Computed values

Ni2PtCoFe2 [P4mm] by mTASK => magnetization M 1.68 Bohr magnetons per atom
HfRu2As2 [I4/mmm], on the lattice of HfRu2P2 by r2SCAN => electronic density of states near the Fermi level (within about 0.2 eV) 0.322 states/eV per atom